Computed values

Fe7Co (Cmmm) by r²SCAN => magnetization M 2.55 Bohr magnetons per atom
Sc2Rh4ZnIn (R-3m) by r²SCAN => n(In 5s) per atom summed over filled states 1.1, normalized first moment of the occupied In 5s projected density of states about EF -6.26 eV, n(In 5p) per atom summed over filled states 2.2, normalized first moment of the occupied In 5p projected density of states about EF -3.23 eV